{"formula": "Ba2BiCoO6", "sg": "No. 139", "xc": "r2SCAN meta-GGA", "shear modulus of elasticity [GPa]": 75, "modulus of elasticity in tension [GPa]": 186}
{"formula": "SrGa2BiAs", "sg": "No. 12", "xc": "r2SCAN+rVV10", "shear modulus of elasticity [GPa]": 31, "modulus of elasticity in tension [GPa]": 77}
{"formula": "CoPd2Cu", "sg": "P-6m2", "xc": "r2SCAN meta-GGA", "shear modulus of elasticity [GPa]": 62, "modulus of elasticity in tension [GPa]": 166}
{"formula": "iron(III) tantalate (FeTaO4)", "sg": "No. 109", "xc": "r2SCAN+U", "shear modulus of elasticity [GPa]": 104, "modulus of elasticity in tension [GPa]": 271}
{"formula": "Ti3V2O8", "sg": "No. 134", "xc": "r2SCAN+U", "shear modulus of elasticity [GPa]": 85, "modulus of elasticity in tension [GPa]": 215}
{"formula": "MoRh6Pd", "sg": "P-6m2", "xc": "r2SCAN meta-GGA", "shear modulus of elasticity [GPa]": 108, "modulus of elasticity in tension [GPa]": 288}
{"formula": "CrVWO6", "sg": "P-421m", "xc": "r2SCAN+U", "shear modulus of elasticity [GPa]": 100, "modulus of elasticity in tension [GPa]": 261}
{"formula": "Sr2CrOsO6", "sg": "No. 12", "xc": "r2SCAN+U", "shear modulus of elasticity [GPa]": 55, "modulus of elasticity in tension [GPa]": 147}
{"formula": "Mn3AgAsTe2", "sg": "No. 44", "xc": "r2SCAN+rVV10", "shear modulus of elasticity [GPa]": 17, "modulus of elasticity in tension [GPa]": 42}
{"formula": "NbFe12Co3Be32", "sg": "No. 119", "xc": "r2SCAN meta-GGA", "shear modulus of elasticity [GPa]": 149, "modulus of elasticity in tension [GPa]": 338}
{"formula": "FeNi7", "sg": "No. 187", "xc": "r2SCAN meta-GGA", "shear modulus of elasticity [GPa]": 88, "modulus of elasticity in tension [GPa]": 232}
{"formula": "chromic oxide (Cr2O3)", "sg": "No. 167", "xc": "r2SCAN meta-GGA", "shear modulus of elasticity [GPa]": 118, "modulus of elasticity in tension [GPa]": 304, "expt.": "shear modulus 123.2 GPa (eskolaite, single crystal, 298 K, isotropic average), Young's modulus 283 GPa (bulk oxide)"}
{"formula": "Mn2Pd2B", "sg": "No. 123", "xc": "r2SCAN meta-GGA", "shear modulus of elasticity [GPa]": 52, "modulus of elasticity in tension [GPa]": 137}
{"formula": "Li2V(PO4)F2", "sg": "No. 14", "xc": "r2SCAN+U", "shear modulus of elasticity [GPa]": 42, "modulus of elasticity in tension [GPa]": 101}
{"formula": "WRe3C4", "sg": "No. 187", "xc": "r2SCAN meta-GGA", "shear modulus of elasticity [GPa]": 273, "modulus of elasticity in tension [GPa]": 674}
{"formula": "TiV2O4", "sg": "No. 164", "xc": "r2SCAN meta-GGA", "shear modulus of elasticity [GPa]": 50, "modulus of elasticity in tension [GPa]": 132}
{"formula": "Ti2In", "sg": "No. 194", "xc": "GGA-PBEsol", "shear modulus of elasticity [GPa]": 51, "modulus of elasticity in tension [GPa]": 134}
{"formula": "Nb6CrGa3N2", "sg": "No. 155", "xc": "r2SCAN meta-GGA", "shear modulus of elasticity [GPa]": 118, "modulus of elasticity in tension [GPa]": 297}
{"formula": "La12CoNi6", "sg": "Im-3", "xc": "r2SCAN meta-GGA", "shear modulus of elasticity [GPa]": 13, "modulus of elasticity in tension [GPa]": 35}
{"formula": "sodium beryllate (Na2BeO2)", "sg": "No. 72", "xc": "r2SCAN meta-GGA", "shear modulus of elasticity [GPa]": 49, "modulus of elasticity in tension [GPa]": 124}
{"formula": "Tm4FeSbO10", "sg": "No. 6", "xc": "r2SCAN+U", "shear modulus of elasticity [GPa]": 92, "modulus of elasticity in tension [GPa]": 234}
{"formula": "Co2Ni3", "sg": "No. 139", "xc": "r2SCAN meta-GGA", "shear modulus of elasticity [GPa]": 96, "modulus of elasticity in tension [GPa]": 251, "expt.": "Co0.4Ni0.6 (alloy, Fm-3m): Young's modulus 199.07 GPa (film, electrodeposited)"}
{"formula": "Ta2B", "sg": "I4/mcm", "xc": "r2SCAN meta-GGA", "shear modulus of elasticity [GPa]": 193.3, "modulus of elasticity in tension [GPa]": 465}
{"formula": "(NO2)Zr6(SO4)5F15", "sg": "P1", "xc": "r2SCAN meta-GGA", "shear modulus of elasticity [GPa]": 6, "modulus of elasticity in tension [GPa]": 16}